Simulation summary

At the r²SCAN level, YCuZnGe2 in I-4m2 shows a formation energy of -0.45 eV/atom. At the r²SCAN level, Sc4AsPS2 in P2/m shows a formation energy of -1.92 eV/atom. According to r²SCAN, Mg5Zr7 in Cm has a formation energy of 0.04 eV/atom. At the r²SCAN level, FePdAl2 in P4/mmm shows a formation energy of -0.58 eV/atom. According to r²SCAN, YTiSb in P4/nmm has a formation energy of -0.88 eV/atom. According to r²SCAN, Tl2CaPtO6 in P21/c has a formation energy of -1.28 eV/atom. According to r²SCAN, KNa4CuO2Te in P4/mmm has a formation energy of -1.20 eV/atom. According to r2SCAN+rVV10, Cs2HfI5Cl in I4mm has a formation energy of -1.61 eV/atom. According to r2SCAN+rVV10, Tl4InSbCl12 in P4/mmm has a formation energy of -1.24 eV/atom. At the r2SCAN+U level, BaAlUO5 in C2/c shows a formation energy of -3.44 eV/atom. At the r²SCAN level, La2MgNi in P4/mmm shows a formation energy of -0.15 eV/atom. According to r2SCAN+rVV10, C19H11F3FeO4 in P-1 has a formation energy of -0.35 eV/atom. According to r2SCAN+rVV10, Sr2BiInS5 in Cmc21 has a formation energy of -1.47 eV/atom. According to r2SCAN+rVV10, SrCoSb2 in P21/m has a formation energy of -0.53 eV/atom. At the r²SCAN level, BaNd2FeS5 in I4/mcm shows a formation energy of -2.01 eV/atom. According to r2SCAN+U, LiCoP2O7 in P21 has a formation energy of -2.22 eV/atom.